First-principles data

When the etch step (*O)SiF3 + HF(g) + NH3(g) → *OH + NH3(g) + SiF4(g) (HF breaking the last Si-O back bond, with NH3 as the proton's relay; once the site has reacted with 2 HF) on amorphous SiO2 surface with 4.1 OH nm⁻² (four-coordinate silicon site, initial bond distances 1.56, 1.57 and 1.57 Å to fluorine and 1.60 Å to oxygen, 1.45 nm² cell) is calculated with rev-vdW-DF2//r2SCAN+rVV10 (remark: not checked against measurements; one patch of a glass that a learned potential made; one site of one small amorphous model; the surface is metastable, as it has a lower form), the total co-adsorption energy of the two molecules in the initial state, negative for binding is -1.29 eV, the reaction energy ΔE = E(separated products) − E(separated reactants) is -0.26 eV, the energy change from the separated reactants to the products as adsorbed, desorption not included is -1.09 eV and the ΔE_des for both gaseous products is 0.83 eV.

When the etch step (*Si)SiH2(OH) + HF(g) + H2O(g) → *SiH + H2O(g) + SiH2F(OH)(g) (HF breaking the last Si-Si back bond, with H2O as the proton's relay) on Si(111), with one H on each top Si atom (1.15 nm² cell) is calculated with ωB97M-V//r2SCAN+rVV10 (remark: not checked against measurements), the total co-adsorption energy of the two molecules in the initial state, negative for binding is -0.88 eV, the reaction energy ΔE = E(separated products) − E(separated reactants) is -1.31 eV, the energy change from the separated reactants to the products as adsorbed, desorption not included is -1.74 eV and the ΔE_des for both gaseous products is 0.43 eV.